DFT results

Within PBEsol, KB₂BiO₆ [R-3] is found to have an electron effective mass m* of 1.03 m_0.
Within AM05, BeAg₂PbSe₄ (beryllium silver lead selenide) [I-4] is found to have a ΔHf of -0.26 eV atom⁻¹.